Compound & Symmetry & Theory & Formation energy [eV per atom] \\
\hline
Pm6NiBr10 & P-1 & r2SCAN+rVV10 & -1.80 \\
Mo2LiO4 & C2/c & r2SCAN+U & -2.02 \\
CuZnSeS & R3m & DFT-r2SCAN & -0.51 \\
AgLu3O6 & P-1 & DFT-r2SCAN & -2.93 \\
Pd2Y2Si & C2/c & DFT-r2SCAN & -0.93 \\
In2PbI2Br2 & C2/m & r2SCAN+rVV10 & -0.70 \\
ZnSc2Si & P2_1/m & DFT-r2SCAN & -0.60 \\
YBaBO4 & P2_1/m & DFT-r2SCAN & -3.27 \\
Ga4Mn5V & P4/mmm & DFT-r2SCAN & -0.20 \\
Au5Sn2Sb2 & C2/m & r2SCAN+rVV10 & 0.04 \\
Mn2NbTi & Fm-3m & DFT-r2SCAN & -0.07 \\
half-Heusler TaFeSb & F-43m & DFT-r2SCAN & -0.19 \\
Ba3As & R-3m & r2SCAN+rVV10 & -0.79 \\
CaZnBi & C2/m & r2SCAN+rVV10 & -0.58 \\
BiSnY4Se2 & P2/m & r2SCAN+rVV10 & -1.53 \\
Sr2ZrVO6 & P-1 & r2SCAN+U & -3.30 \\